Simulation summary

Bi_i in amorphous Ta$_{50}$C$_{25}$N$_{25}$, relaxed from the largest voids, mean over sites by r2SCAN (remark: a learned potential made the glass) -> Bader charge of Bi at its equilibrium site -0.25 e, atoms-in-molecules (AIM) volume of Bi at its stable site 24.0 Å³, magnetic moment of Bi at rest (not at a saddle point) 0 μ_B, minimum interatomic distance to Bi at its resting site 2.50 Å